Calculated properties

compound & symmetry & system & theory & shortest La–P bond length, q = 0 [Å] & La dopant offset from the lattice site at q = 0 [Å] \\
\hline
ordered Ga$_{0.75}$Al$_{0.25}$P & No. 215 & lanthanum incorporated on the gallium sublattice (LaGa), an ordered alloy & HSE & 2.74 & 0.14 \\
ordered In$_{0.5}$Al$_{0.5}$P & No. 115 & lanthanum incorporated on the indium sublattice (LaIn) & r²SCAN & 2.79 & 0.07 \\